DFT results

| formula | symmetry | case | functional | result |
|---|---|---|---|---|
| NbCo4Ag | F-43m | neutral Nb-on-Ag antisite, 24-atom cell | HSE06 hybrid DFT | density of states within about 0.4 eV of the Fermi level 0.379 states/eV per atom; spin polarisation near the Fermi level -10.02 %; net spin moment of the cell 30.29 μB; largest spin moment on one atom 2.122 μB |
| Cr2Lu2CSi2 | Fmmm, no. 69 | - | OFR2 | density of states within about 0.4 eV of the Fermi level 0.727 states/eV per atom |
| Zn4PdPt3Ba2 | P-4m2, no. 115 | - | HSEsol | density of states within about 0.4 eV of the Fermi level 0.269 states/eV per atom |
| Ga3InBa2 | Fmmm, no. 69 | neutral missing In atom (v_In), calculated in a cell of 24 atoms | DFT (PBEsol) | density of states within about 0.4 eV of the Fermi level 0.655 states/eV per atom |
| AlB3PAs3 | Pm, no. 6 | neutral missing As atom (v_As) (site 2 of 3), calculated in a cell of 32 atoms | r2SCAN meta-GGA | density of states within about 0.4 eV of the Fermi level 0.115 states/eV per atom |
| WNb2CN2 | P-6m2, no. 187 | - | DFT-LDA | density of states within about 0.4 eV of the Fermi level 0.260 states/eV per atom |
| GaBAsSb | Pmm2, no. 25 | - | r2SCAN meta-GGA | density of states within about 0.4 eV of the Fermi level 0.053 states/eV per atom |
| rhombohedral NiLaO3 | - | - | HSE06 hybrid DFT | density of states within about 0.4 eV of the Fermi level 0.087 states/eV per atom; spin polarisation near the Fermi level 100 %; largest spin moment on one atom 1.203 μB |
| Zr3ScN | Pm-3m, no. 221 | - | r2SCAN meta-GGA | density of states within about 0.4 eV of the Fermi level 0.865 states/eV per atom |
| Zn4ScCa | F-43m, no. 216 | - | WC | density of states within about 0.4 eV of the Fermi level 0.574 states/eV per atom |
| AgPt3La2Ge4 | P-4m2, no. 115 | neutral Ge antisite on the Pt site (Ge_Pt) (5-fold site), calculated in a cell of 30 atoms | HSE06 hybrid DFT | density of states within about 0.4 eV of the Fermi level 0.328 states/eV per atom |
| BaPtBi | P-6m2 | - | SOGGA | density of states within about 0.4 eV of the Fermi level 0.639 states/eV per atom |
| AgPd3Ca2As4 | P-4m2, no. 115 | neutral As antisite on the Ca site (As_Ca), calculated in a cell of 40 atoms | r2SCAN+D3(BJ)-ATM+SOC | density of states within about 0.4 eV of the Fermi level 0.339 states/eV per atom |
| AlLa2Si | Pmc2_1, no. 26 | As atom occupying a Si lattice site (As_Si), on 1 of 8 sublattice sites | r2SCAN meta-GGA | density of states within about 0.4 eV of the Fermi level 0.827 states/eV per atom |
| Al4ZnFe3 | P4/mmm, no. 123 | Ga atom occupying a Zn lattice site (Ga_Zn), on 1 of 4 sublattice sites | DFT (PBEsol) | density of states within about 0.4 eV of the Fermi level 0.785 states/eV per atom; net spin moment of the cell 0.002 μB; largest spin moment on one atom 0.001 μB |
| D019 SnTi3 | P6_3/mmc, no. 194 | - | HSEsol | density of states within about 0.4 eV of the Fermi level 0.753 states/eV per atom |